TiAl₃ (I4/mmm, no. 139), interstitial Br, kick-out configuration with Br on the Al site, in equilibrium with 1 bar Br₂, provided no compound precipitates by RPBE on rescaled r2SCAN geometries (remark: not checked against measurements) => log10 of the solubility in Br atoms per host atom (100 °C) -68.1, log10 of the solubility in Br atoms per host atom (400 °C) -39.6, log10 of the solubility in Br atoms per host atom (800 °C) -26.3
Pd (Fm3̄m, no. 225), interstitial Br, Br₂ partial pressure of 1 bar, provided no compound precipitates by r²SCAN (remark: not checked against measurements; run without spin, though r2SCAN would give the crystal moments; the small cell strains the interstitial, raising its energy) => log10 of the solubility in Br atoms per host atom (100 °C) -58.7, log10 of the solubility in Br atoms per host atom (400 °C) -34.8, log10 of the solubility in Br atoms per host atom (800 °C) -23.6